Calculated properties

We ran PBEsol on HSE06 geometries on an Ir dopant on a Ge site (IrGe) in rutile GeO2 (charge +1, spin 1, about D2h symmetry, nucleus: Ge with 6 O at 1.85 to 1.92 Å, 2.94 Å from the atom with the most spin, mean of 2 alike) and found that its ⁷³Ge quadrupolar coupling constant is 19.6 MHz and its net unpaired spin inside the atomic Voronoi polyhedron is -0.002 electrons.